Simulation summary

r2SCAN meta-GGA run on MgPt5Ag2 (I4/mmm) finished: ΔHf = -0.30 eV atom⁻¹
DFT-LDA run on Cs2Mg2Zn6AsP5 (Fmm2, no. 42) (remark: doubtful: it includes the strain energy of another functional's geometry) finished: ΔHf = -0.36 eV atom⁻¹
MACE-MPA-0 (machine-learned potential) run on CaSnCd2O4 (Pmm2) finished: ΔHf = -1.62 eV atom⁻¹
GGA-PBEsol run on thallium gallium disulfide (TlGaS2) (I222, no. 23) finished: ΔHf = -0.34 eV atom⁻¹
HSE06 hybrid DFT run on ScZr2Zn3 (P4/mmm) (remark: doubtful: it includes the strain energy of another functional's geometry) finished: ΔHf = -0.32 eV atom⁻¹
r2SCAN+rVV10 run on Ta2NbSe6H3 (Cm) (remark: doubtful: it includes the strain energy of another functional's geometry) finished: ΔHf = -0.84 eV atom⁻¹
GGA-PBEsol run on Y4CoNi3Sn2 (Cm) finished: ΔHf = -0.58 eV atom⁻¹
WC run on BaSrMg5Ag5 (Pmmm, no. 47) finished: ΔHf = -0.25 eV atom⁻¹
r2SCAN-L run on PbBrI (P-62m, no. 189) finished: ΔHf = -1.01 eV atom⁻¹
r2SCAN meta-GGA run on Ag2CdSiS3Te (Cm) finished: ΔHf = -0.47 eV atom⁻¹
GGA-PBEsol run on Ca4Cu2S3O3 (C2, no. 5) finished: ΔHf = -1.77 eV atom⁻¹
GGA-PBEsol run on ordered CaS0.8Se0.2 (C2/m, no. 12) finished: ΔHf = -2.19 eV atom⁻¹